Simulation summary

With RPBE//rev-vdW-DF2, we obtain for the reaction Ru(acac)3* → Ru(CH3C(O)CHC(CH2)O)(acac)2* + H* on Ru(0001) precovered with 15.7 Si per nm² (1.59 nm² cell, acac: acetylacetonate) (remark: the search may have missed a lower arrangement of the layer; it binds differently on the clean surface; the clean surface's cell may differ in width) an energy of the transition state less that on the clean surface, both relative to the gas of 0.26 eV.